Simulation summary

PBE0-D3(BJ)//ωB97X-D3(BJ) predicts that I⁻ production by DEA to gas-phase PI3 with PI2 as the neutral fragment (remark: not checked against measurements) has a thermodynamic energy threshold E_thr at 0 K of -1.08 eV.

ωB97M-V//ωB97X-D3(BJ) gives the OH⁻ + MoO2(OH) fragmentation channel in DEA to gaseous MoO2(OH)2 (remark: not checked against measurements) a thermodynamic energy threshold E_thr at 0 K of 2.82 eV.